{"formula": "Fe(C₁₁H₁₆N)₂ crystal", "case": "molecular crystal, P21212, Z = 2 (primitive cell)", "xc": "rev-vdW-DF2", "remark": "this method missed its lab check on differences between like compounds; this functional's sublimation energies depend on the pseudopotentials", "static sublimation energy (no vibrations) [kJ/mol]": 136.2, "sublimation enthalpy at 298 K [kJ/mol]": 132.7, "energy to separate the crystal into unrelaxed molecules [kJ/mol]": 143.2, "energy change of a free molecule on relaxing from its shape in the crystal [kJ/mol]": -7.1}
{"formula": "GaS monolayer on a polar CuInP₂S₆ monolayer", "case": "√3×√3 supercell stacked on 1×1 with a 30° rotation, lattice mismatch taken up by the polar layer, whose dipole points away from the GaS on its side without Cu", "xc": "rev-vdW-DF2", "remark": "not checked against measurements; this method probably binds layers somewhat too strongly", "interlayer binding energy [meV/Å²]": 15.72}
{"formula": "sodium chloride (NaCl)", "sg": "Fm-3m, cubic", "case": "fully relaxed (111)[11-2] shear deformation", "xc": "r2SCAN", "true shear stress (at 21% shear strain) [GPa]": 3.81, "true shear stress (at 24.5% shear strain) [GPa]": 4.26}
{"formula": "reactant complex of the gas-phase ligand exchange Ga(CH3)3 + Si(CH3)3(N(CH3)2) → Ga(N(CH3)2)(CH3)2 + Si(CH3)4", "case": "multiplicity = 1", "xc": "PBE0-D3(BJ)//ωB97X-D3(BJ)", "remark": "not checked against measurements", "enthalpy at 298 K relative to the separated reactants [kJ/mol]": -69.0}
{"formula": "ferroelectric Pca2_1 Hf₀.₅Zr₀.₅O₂(001) film sandwiched between W(110) electrodes under short-circuit conditions", "case": "8 cation planes thick, ordered alloy, bcc W strained to fit the film, abrupt single-domain model, polarization counted from cubic fluorite, with Mo in place of the metal of the electrode's first plane at its top interface, polarized toward the top interface, at the interface that the polarization points toward", "xc": "r2SCAN+rVV10", "remark": "not checked against measurements; the film reconstructed here", "distance from the film's outermost cations to the electrode's first plane [Å]": 2.56, "buckling of the electrode's first plane [Å]": 0.29, "Bader charge of the nearer half of the electrode [e/nm²]": 0.29, "mean Bader charge of the film's outermost O [e]": -1.27, "greatest height of the film's O beyond its outermost cations [Å]": 0.86}
{"formula": "diamond (C)", "case": "substitutional Be neighboring substitutional Be (BeC–BeC), charge +1, spin 1/2, about Cs symmetry, nucleus: C with 3 C at 1.50 to 1.57 Å and 1 Be at 1.60 Å, 4.06 Å from the atom with the most spin", "xc": "HSE06", "principal ¹³C hyperfine value (smallest in size) [MHz]": 14.7, "principal ¹³C hyperfine value (middle in size) [MHz]": 15.6, "principal ¹³C hyperfine value (largest in size) [MHz]": 44.9, "core-polarization part of the isotropic ¹³C hyperfine coupling [MHz]": -10.9}
{"formula": "(101) surface of α-cristobalite SiO₂ with 4.9 Q³ silanols/nm²", "case": "band of the O-H stretch of weakly hydrogen-bonded OH bonded to Si (4 modes per cell) at the reacting site after the step O-H* + MoOCl4 → O-MoOCl3* + HCl, A_cell = 1.6 nm²", "xc": "r2SCAN+rVV10", "remark": "such values missed their lab check in r2SCAN+rVV10; the product may have lower forms; rough for a hydrogen-bonded group", "anharmonic wavenumber (Morse estimate) [cm-1]": 3555}
{"formula": "rhodium silicide (RhSi)", "sg": "Pnma, orthorhombic", "case": "interstitial P (Pᵢ), kick-out configuration with P on the Si site, in equilibrium with 1 bar PH₃ and 1 bar H₂, provided no compound precipitates", "xc": "PBEsol on rescaled r2SCAN geometries", "remark": "not checked against measurements; the lowest interstitial has a host atom off its site, which may take a high barrier to reach; in the undisturbed crystal it would dissolve less, bind to vacancies more strongly and perhaps move faster", "log10 of the solubility in P atoms per host atom (100 °C)": -33.5, "log10 of the solubility in P atoms per host atom (400 °C)": -18.1, "log10 of the solubility in P atoms per host atom (800 °C)": -10.9}